{"formula": "F monomer on V(110)", "xc": "transition-state theory on r2SCAN+rVV10 with PBEsol's prefactor", "remark": "this method missed its lab check on barriers; the slab's magnetism may be an artefact", "rate per path of hopping in the easiest direction (25 °C) [s⁻¹]": 1.1e+08, "rate per path of hopping in the easiest direction (100 °C) [s⁻¹]": 9.2e+08, "rate per path of hopping in the easiest direction (250 °C) [s⁻¹]": 1.1e+10, "rate per path of hopping in the easiest direction (400 °C) [s⁻¹]": 4.1e+10}
{"formula": "HfSiO₄", "sg": "I4₁/amd", "case": "complex of a phosphorus-on-silicon substitution and antisite silicon on the hafnium sublattice (PSi–SiHf), charge +1, atom: P with 4 O at 1.51 to 1.56 Å, part of the defect", "xc": "r2SCAN", "Bader charge of P (ground state) [e]": 3.77}
{"formula": "(111)-oriented bixbyite Sc₂O₃ with a clean surface", "case": "ligand transfer O* + SOCl2 → O-SOCl* + Cl*, which hands Cl to a top Sc atom (originally bonded to 5 O), 1.67 nm² cell", "xc": "HSE06-D3(BJ)//r2SCAN+rVV10", "remark": "not checked against measurements; the ligand ends on another atom", "reaction energy (from the separated reactants to the product) [eV]": -3.39, "reaction energy (from the separated reactants to the product, at the best site found) [eV]": -3.57}
{"formula": "acetone adsorbed on bare monoclinic ZrO2(-111)", "case": "coverage 0.75 per nm², intact", "xc": "RPBE-D3//r2SCAN+rVV10", "remark": "a bond of the surface opens", "adsorption energy (negative if bound) [eV]": -1.13}
{"formula": "4H-SiC", "sg": "P6₃mc", "case": "gold interstitial (Auᵢ), 4H polytype, charge +2, spin 1/2, about Cs symmetry, nucleus: C with 4 Si at 1.88 to 1.89 Å, 2.86 Å from the atom with the most spin", "xc": "HSE06", "isotropic ¹³C hyperfine coupling a [MHz]": 13.2, "axial ¹³C hyperfine coupling b (A∥ = a + 2b) [MHz]": 3.95, "net spin on the atom (in its Voronoi cell) [electrons]": 0.036, "net s spin on the atom (in its PAW sphere) [electrons]": 0.002, "net p spin on the atom (in its PAW sphere) [electrons]": 0.021}
{"formula": "reaction HI* + O* → OH* + I* on Cu(111)", "xc": "r2SCAN+rVV10//rev-vdW-DF2", "remark": "the same calculation in rev-vdW-DF2 missed its lab check; probably too high; no saddle, as the path falls straight to the products; the top lies below the separated reactants or products", "energy of the proposed path's top above the separately adsorbed reactants [eV]": -0.13}
{"formula": "pristine (0001) surface of hexagonal La₂O₃", "case": "ordered monolayer of the amine C8H19N (R-NH2 → RNH2*, R = octyl), 3.74 molecules per nm², 2 per cell", "xc": "rev-vdW-DF2", "remark": "this kind of calculation missed its lab check; such changes were mostly too negative", "change in work function on coating (the step in the vacuum level, with no band bending) [eV]": -1.15}
{"formula": "fluorinated m-HfO₂(1̄11) with 18.3 F/nm²", "case": "ligand transfer F* + Al(CH3)3 → CH3* + AlF(CH3)2, which hands CH3 to a top Hf atom (originally bonded to 5 F and 3 O; already with 2 CH3 in place of as many F), 1.31 nm² cell", "xc": "ωB97M-V//r2SCAN+rVV10", "remark": "not checked against measurements; the starting surface has a lower form; the surface is metastable, as it has a lower form", "adsorption energy before reaction (negative if bound) [eV]": -0.85}